r2SCAN gives the La$_3$Al$_2$Sn$_2$(100) surface (space group Immm) (film thickness 4.4 Å) a work function φ of 3.34 eV. HSE06 gives the TaCu$_2$Al(110) surface (space group P4/mmm) (film thickness 10.1 Å) a work function φ of 4.41 eV. WC gives a (001) surface slab of ZrTiSn (~8 Å thick, indexed on the ordered crystal's axes, outermost Sn replaced by Ga) a work function φ of 3.14 eV. r2SCAN gives a two-dimensional crystal of niobium ditelluride (space group P$\bar{6}$m2) (3L) a work function φ of 5.24 eV. r2SCAN gives the Ta$_4$NbMo$_5$(101) surface (space group P4/mmm) (film thickness 9.4 Å) a work function φ of 3.89 eV. r2SCAN+rVV10 predicts that the mu-Ta$_7$Ni$_6$(10$\bar{1}$1) surface (film thickness 8.3 Å) has a work function φ of 4.44 eV. PBEsol predicts that a (100) surface slab of TaNb$_8$ (thickness ≈ 10 Å, V substituted for the outermost Nb) has a work function φ of 3.64 eV. HSE06 predicts that a (001) film of Pd6NiAl2 (about 12 Å thick ({110} on the underlying tetragonal axes), with Ga for the outermost Al) has a work function φ of 4.80 eV. r2SCAN+rVV10 predicts that the Ir$_8$Pt(100) surface (space group I4/mmm) (film thickness 16.3 Å) has a work function φ of 5.02 eV. r2SCAN gives the Pd$_7$Ag$_6$(10$\bar{1}$1) surface (space group R$\bar{3}$m) (film thickness 8.8 Å) a work function φ of 4.52 eV. PBEsol gives the Au$_6$Cu$_5$(001) surface (space group Immm) (film thickness 17.8 Å) a work function φ of 5.00 eV. HSE06 predicts that the Ni$_3$CuAl$_2$(101) surface (space group P4/mmm) (film thickness 8.2 Å) has a work function φ of 4.15 eV. HSE12s gives the RhPdZnAl(110) surface (space group P4mm) (film thickness 10.7 Å) a work function φ of 4.74 eV. r2SCAN gives the HfCoSi$_3$(010) surface (space group Cmmm) (film thickness 10.2 Å) a work function φ of 5.13 eV. TM predicts that a (100) film of CrB (about 9 Å thick, with W for the outermost Cr) has a work function φ of 4.99 eV. r2SCAN gives the V$_2$CSn MAX phase(11$\bar{2}$0) surface (film thickness 4.6 Å) a work function φ of 4.00 eV. optPBE-vdW predicts that a (110) film of TaNbWMo (about 9 Å thick, with Ru for the outermost Mo) has a work function φ of 4.64 eV. r2SCAN+SOC predicts that the (100) surface of Cu2SiTe3 (space group Imm2) (6.3 Å film) has a work function φ of 5.18 eV. HSE12s predicts that the Y$_2$IrNi(010) surface (space group Amm2) (film thickness 7.7 Å) has a work function φ of 3.22 eV. r2SCAN predicts that the ZrCu$_2$Sn(10$\bar{1}$0) surface (space group P6$_3$/mmc) (film thickness 3.7 Å) has a work function φ of 3.72 eV. SCAN+rVV10 gives the (10-10) surface of ScNi3Ga2 (space group P63/mmc) (10.5 Å film) a work function φ of 4.60 eV. MGGAC gives the (010) surface of Sc2PtSn (space group P21/m) (6.6 Å film) a work function φ of 3.88 eV. r2SCAN gives a (11$\bar{2}$0) surface slab of TaWC$_2$ (thickness ≈ 7 Å, Ti substituted for the outermost Ta) (remark: doubtful) a work function φ of 4.22 eV. HSE06 predicts that a (110) surface slab of CuAu$_5$Sn$_4$ (~12 Å thick) has a work function φ of 4.30 eV.